When LiNbO3 (R3c) is measured, the formation enthalpy is -1338 kJ/mol. We ran RPA@r2SCAN on lithium niobate (LiNbO3) (P4mm, tetragonal) and found that its energy of formation is -2.62 eV per atom.